First-principles data

| Formula | Symmetry | Case | Method | Remark | Result |
|---|---|---|---|---|---|
| Ba1 Na1 O9 P3 | P212121 | barium on the sodium site, under the most favorable growth conditions for the defect | r2SCAN with HSE06 band edges | - | formation energy at the VBM for charge state +1 -2.94 eV; formation energy at the VBM for charge state 0 2.76 eV; formation energy at the VBM for charge state -1 7.53 eV |
| Ca4 Ni1 O6 | R-3c | nickel interstitial, chemical potential limit: equilibrium with host decomposition phases | r2SCAN with HSE06 band edges | further charges may be stable | formation energy at the VBM for charge state +3 0.28 eV; formation energy at the VBM for charge state +2 0.69 eV |
| K2Pb(OH)6 | R-3 | interstitial K, in equilibrium with the phases into which the crystal would decompose | r2SCAN with HSE06 band edges | - | formation energy at the VBM for charge state +1 -0.98 eV |
| Ba3Ti2O7 | Fmm2 | Al on Ti's site, in the growth that favours it most | r2SCAN with HSE06 band edges | - | formation energy at the VBM for charge state 0 1.51 eV |
| Ba3 O7 Sn2 | I4/mmm | barium interstitial, under the most favorable growth conditions for the defect | r2SCAN with HSE06 band edges | further charges may be stable | formation energy at the VBM for charge state +2 -0.57 eV; formation energy at the VBM for charge state +1 2.90 eV; formation energy at the VBM for charge state 0 6.42 eV |
| MgHg2Se3 | Imm2 | interstitial Hg, in the growth that favours it most | r2SCAN+rVV10 with HSE06 band edges | further charges may be stable | formation energy at the VBM for charge state +2 -0.65 eV; formation energy at the VBM for charge state +1 0.29 eV; formation energy at the VBM for charge state 0 1.26 eV |
| ordered Sr0.5Ca1.5Ge | Pmc21 | strontium interstitial, under the most favorable growth conditions for the defect | r2SCAN with HSE06 band edges | further charges may be stable | formation energy at the VBM for charge state +2 1.33 eV; formation energy at the VBM for charge state +1 2.12 eV; formation energy at the VBM for charge state 0 2.93 eV |
| Li3TlTiS4 | P-43m | Mg on Li's site, in the growth that favours it most | r2SCAN+rVV10 with HSE06 band edges | further charges may be stable | formation energy at the VBM for charge state -1 4.65 eV |
| KLYF | P21/c | yttrium-site gadolinium, under the most favorable growth conditions for the defect | r2SCAN with HSE06 band edges | - | formation energy at the VBM for charge state 0 0.11 eV |
| antipolar orthorhombic zirconia | - | zirconium interstitial, under the most favorable growth conditions for the defect | r2SCAN with HSE06 band edges | further charges may be stable | formation energy at the VBM for charge state +2 -2.31 eV |
| Hf1 Mg1 N2 | I41/amd | nitrogen-site oxygen, under the most favorable growth conditions for the defect | r2SCAN with HSE06 band edges | further charges may be stable | formation energy at the VBM for charge state +1 -1.38 eV; formation energy at the VBM for charge state 0 0.40 eV |
| K1 Na1 Nd1 O5 Ta1 | P4/nmm | tantalum-site manganese, under the most favorable growth conditions for the defect | r2SCAN with HSE06 band edges | further charges may be stable | formation energy at the VBM for charge state +1 -0.64 eV; formation energy at the VBM for charge state 0 0.59 eV |
| WO3 | P21/c | Nb on W's site, in the growth that favours it most | r2SCAN with HSE06 band edges | - | formation energy at the VBM for charge state -1 2.68 eV |
| rutile TiO2 | P42/mnm | Cl on O's site, in the growth that favours it most | r2SCAN with HSE06 band edges | further charges may be stable | formation energy at the VBM for charge state +1 -1.16 eV |
| Ba3 N2 O1 Zn1 | P4/mmm | interstitial hydrogen atom, under the most favorable growth conditions for the defect | r2SCAN with HSE06 band edges | - | formation energy at the VBM for charge state +1 -0.50 eV; formation energy at the VBM for charge state 0 0.79 eV |
| AgZnVO4 | I-4 | Si on V's site, in equilibrium with the phases into which the crystal would decompose | r2SCAN with HSE06 band edges | further charges may be stable | formation energy at the VBM for charge state 0 1.25 eV; formation energy at the VBM for charge state -1 2.65 eV |
| strontium metaniobate | P21/c | oxygen interstitial, under the most favorable growth conditions for the defect | r2SCAN with HSE06 band edges | - | formation energy at the VBM for charge state +3 -1.06 eV; formation energy at the VBM for charge state +2 -0.12 eV |
| monoclinic Ba2BiTaO6 | - | barium on the bismuth site, under the most favorable growth conditions for the defect | r2SCAN with HSE06 band edges | The perfect crystal gains by a distortion that a defect or a carrier set off in another calculation, so it is probably unstable at 0 K, and these numbers are for the undistorted form | formation energy at the VBM for charge state -1 1.23 eV |
| AgMnO4 | P21/c | O vacancy, site 4e at 0.2 0.65 0.09, in equilibrium with the phases into which the crystal would decompose | r2SCAN with HSE06 band edges | - | formation energy at the VBM for charge state 0 1.57 eV |
| YSc5N6 | C2/m | interstitial Sc, in the growth that favours it most | r2SCAN with HSE06 band edges | further charges may be stable | formation energy at the VBM for charge state +3 2.12 eV; formation energy at the VBM for charge state +2 3.07 eV |
| Ba1 Nb1 O6 Sb1 | P-31c | antimony-site tungsten, under the most favorable growth conditions for the defect | r2SCAN with HSE06 band edges | further charges may be stable | formation energy at the VBM for charge state +1 -2.88 eV; formation energy at the VBM for charge state 0 0.60 eV; formation energy at the VBM for charge state -1 5.44 eV |
| B1 F1 N2 Sr2 | Pnma | nitrogen on the fluorine site, under the most favorable growth conditions for the defect | r2SCAN with HSE06 band edges | further charges may be stable | formation energy at the VBM for charge state +3 1.17 eV |
| Ba2 Ga1 In1 O5 | Imma | indium-site magnesium, under the most favorable growth conditions for the defect | r2SCAN with HSE06 band edges | - | formation energy at the VBM for charge state 0 1.24 eV |
| O6 Pb1 Ti2 | C2/m | oxygen interstitial, chemical potential limit: equilibrium with host decomposition phases | r2SCAN with HSE06 band edges | - | formation energy at the VBM for charge state +1 -0.13 eV |
| Ba4 O3 | P-43m | oxygen-site vacancy, under the most favorable growth conditions for the defect | r2SCAN+rVV10 with HSE06 band edges | further charges may be stable | formation energy at the VBM for charge state -1 0.30 eV |
| lanthanum zinc titanate | P21/c | lanthanum-site holmium, under the most favorable growth conditions for the defect | r2SCAN with HSE06 band edges | - | formation energy at the VBM for charge state 0 0.46 eV |
| Al1 Ba1 Nb1 O5 | C2/c | aluminum-site silicon, under the most favorable growth conditions for the defect | r2SCAN with HSE06 band edges | further charges may be stable | formation energy at the VBM for charge state 0 0.36 eV |
| orthorhombic barium orthosilicate | Pnma | barium-site promethium, 4c site (0.01, 0.25, 0.19), most favorable growth conditions for this defect | r2SCAN with HSE06 band edges | further charges may be stable | formation energy at the VBM for charge state +1 -3.97 eV |
| ordered Mg0.25Zn0.75S | P-43m | sulfur interstitial, under the most favorable growth conditions for the defect | r2SCAN with HSE06 band edges | - | formation energy at the VBM for charge state +3 1.56 eV |
| As1 P1 Sn1 Zn1 | I212121 | tin-site manganese, under the most favorable growth conditions for the defect | r2SCAN with HSE06 band edges | further charges may be stable | formation energy at the VBM for charge state 0 1.52 eV |
| YSbSe3 | P21/m | Mn on Sb's site, in the growth that favours it most | r2SCAN+rVV10 with HSE06 band edges | further charges may be stable | formation energy at the VBM for charge state -1 0.92 eV |
| ScVO4 | Cmcm | Sc on V's site, in the growth that favours it most | r2SCAN with HSE06 band edges | - | formation energy at the VBM for charge state +4 -1.37 eV; formation energy at the VBM for charge state +3 -1.18 eV; formation energy at the VBM for charge state +1 1.56 eV; formation energy at the VBM for charge state -1 6.93 eV; formation energy at the VBM for charge state -2 8.77 eV |